an O vacancy near the interface of SiO2 on Si0.75Ge0.25(001) strained to Si, 5.7 Å into the amorphous SiO2 from interface 1, total charge 0, reaction: Si-Si + H2O → Si-OH + H-Si; HISS (remark: one path at one site in one model; not checked against measurements); forward activation energy: 1.19 eV; barrier height for the reverse reaction: 3.40 eV; total-energy change from initial to final state: -2.20 eV
a regular Si-N bond near the interface of nitrided SiO2 on the polar faces of 4H-SiC, 0.3 Å into the amorphous SiO2 from interface 1, the Si face, (0001), of 4H-SiC against nitrided SiO2, total charge 0, reaction: Si-N + H2 → Si-H + H-N; r2SCAN+rVV10 (remark: one path at one site in one model; more than one step, with one saddle converged; not checked against measurements); forward activation energy: 1.89 eV; barrier height for the reverse reaction: 1.12 eV